First-principles data

r²SCAN+rVV10 predicts that a surface O atom (bonded to Ru, and to 2 Si of the adsorbate; 1.0 Å above the adsorbate-free surface's top heavy atom) beside reacted trisilylamine (split into H4NSi3 (on O and Ru) and 5 × H (on Ru)) on (2×2)-O_hcp/Ru(0001) at θ_O = 0.25 (coverage 0.99 per nm²) (remark: other products may be lower) has a bond length O-Ru of 2.23 Å and a bond length O-Si (to the adsorbate) of 1.72 Å.